crystal	space group	functional	remark	computed band gap [eV]
CaCo₂O₄	Cmcm, orthorhombic	LDA	doubtful: the gap is so narrow that the bands may be crossed or inverted	0.03